DFT results

| Compound | Symmetry | System | Functional | Remark | Result |
|---|---|---|---|---|---|
| hexagonal ZrP | - | - | DFT-PBEsol | - | logarithmic average phonon frequency ω_log 21.4 meV; λ_ep⟨(ħω)²⟩ 168 meV² |
| HfSiSe | P4/nmm | - | DFT-PBEsol | - | logarithmic average phonon frequency ω_log 20.9 meV; λ_ep⟨(ħω)²⟩ 123 meV² |
| SrMg2Zn3 | Cmmm | spin-orbit: if heavy | DFT-r2SCAN | - | logarithmic average phonon frequency ω_log 13.2 meV; λ⟨ω²⟩ (r2SCAN, with any SOC correction) 94 meV² |
| MnP-type PdSi | Pnma | - | DFT-PBEsol | - | logarithmic average phonon frequency ω_log 16.9 meV; λ_ep⟨(ħω)²⟩ 165 meV² |
| Sc3GeN2 | P6_3/mmc | - | DFT-PBEsol | - | logarithmic average phonon frequency ω_log 15.2 meV; λ_ep⟨(ħω)²⟩ 215 meV² |
| Zr2CN | R-3m | - | DFT-PBEsol | - | logarithmic average phonon frequency ω_log 39.4 meV; London penetration depth λ_L in the clean limit 37 nm; superconducting coherence length in the clean limit 570 nm; superconducting gap anisotropy on the Fermi surface 30 %; λ_ep⟨(ħω)²⟩ 1038 meV² |
| RhAs | Pnma | - | DFT-PBEsol | - | logarithmic average phonon frequency ω_log 15.8 meV; London penetration depth λ_L in the clean limit 75 nm; superconducting coherence length in the clean limit 1026 nm; λ_ep⟨(ħω)²⟩ 128 meV² |
| PrPdAl | P-62m | - | DFT-PBEsol | - | logarithmic average phonon frequency ω_log 12.8 meV; London penetration depth λ_L in the clean limit 75 nm; superconducting coherence length in the clean limit 349 nm; λ_ep⟨(ħω)²⟩ 128 meV² |
| YPt7Ge2 | I4/mmm | - | DFT-PBEsol | - | logarithmic average phonon frequency ω_log 11.9 meV; λ_ep⟨(ħω)²⟩ 39 meV² |
| hexagonal Pd2Ge | P-62m | - | DFT-PBEsol | - | logarithmic average phonon frequency ω_log 9.4 meV; λ_ep⟨(ħω)²⟩ 53 meV² |
| InSb2Te4 | R-3m | - | DFT-PBEsol | - | logarithmic average phonon frequency ω_log 8.5 meV; London penetration depth λ_L in the clean limit 69 nm; superconducting coherence length in the clean limit 82 nm; superconducting gap anisotropy on the Fermi surface 23 %; λ_ep⟨(ħω)²⟩ 87 meV² |
| YCuAs2 | P4/nmm | - | DFT-PBEsol | - | logarithmic average phonon frequency ω_log 14.1 meV; London penetration depth λ_L in the clean limit 44 nm; superconducting coherence length in the clean limit 5528 nm; superconducting gap anisotropy on the Fermi surface 246 %; λ_ep⟨(ħω)²⟩ 101 meV² |
| Tb3ReB7 | Cmcm | - | DFT-PBEsol | - | logarithmic average phonon frequency ω_log 27.8 meV; London penetration depth λ_L in the clean limit 125 nm; superconducting coherence length in the clean limit 51 nm; superconducting gap anisotropy on the Fermi surface 69 %; λ_ep⟨(ħω)²⟩ 1003 meV² |
| Ti2V3C5 | C2/m | - | DFT-PBEsol | - | logarithmic average phonon frequency ω_log 35.8 meV; London penetration depth λ_L in the clean limit 57 nm; superconducting coherence length in the clean limit 49 nm; superconducting gap anisotropy on the Fermi surface 51 %; λ_ep⟨(ħω)²⟩ 1318 meV² |
| Sc2SbO | Pmmn | - | DFT-PBEsol | relaxed again into space group P4/nmm | logarithmic average phonon frequency ω_log 18.7 meV; London penetration depth λ_L in the clean limit 68 nm; superconducting coherence length in the clean limit 3509 nm; λ_ep⟨(ħω)²⟩ 267 meV² |
| La3RhSe2 | Immm | spin-orbit: if heavy | DFT-r2SCAN | - | logarithmic average phonon frequency ω_log 9.0 meV; intrinsic London penetration depth from r²SCAN, with any correction for spin-orbit coupling 87 nm; r2SCAN superconducting coherence length in the clean limit, including any spin-orbit correction 323 nm; λ⟨ω²⟩ (r2SCAN, with any SOC correction) 61 meV² |
| Hf4N3 | I4/mmm | - | DFT-r2SCAN | - | logarithmic average phonon frequency ω_log 16.9 meV; clean-limit London penetration depth (r2SCAN) 58 nm; clean-limit coherence length (r2SCAN) 66 nm; relative width of the superconducting gap distribution on the Fermi surface (r2SCAN functional) 39 %; λ_ep⟨(ħω)²⟩ with the r²SCAN functional 780 meV² |
| Zr2Nb2C3 | C2/m | - | DFT-PBEsol | - | logarithmic average phonon frequency ω_log 33.7 meV; λ_ep⟨(ħω)²⟩ 573 meV² |
| Ti8CN3 | Cmmm | spin-orbit: if heavy | DFT-r2SCAN | - | logarithmic average phonon frequency ω_log 32.6 meV; λ⟨ω²⟩ (r2SCAN, with any SOC correction) 492 meV² |
| Sc3PdGa3 | Cmcm | spin-orbit: if heavy | DFT-r2SCAN | - | logarithmic average phonon frequency ω_log 11.3 meV; intrinsic London penetration depth from r²SCAN, with any correction for spin-orbit coupling 94 nm; r2SCAN superconducting coherence length in the clean limit, including any spin-orbit correction 95 nm; r2SCAN Fermi-surface spread of the superconducting gap Δ_k, including any spin-orbit correction 59 %; λ⟨ω²⟩ (r2SCAN, with any SOC correction) 156 meV² |
| Y3As2Se | Immm | - | DFT-PBEsol | - | logarithmic average phonon frequency ω_log 18.6 meV; λ_ep⟨(ħω)²⟩ 88 meV² |
| Sc8C2N3 | C2/m | - | DFT-PBEsol | - | logarithmic average phonon frequency ω_log 37.5 meV; λ_ep⟨(ħω)²⟩ 274 meV² |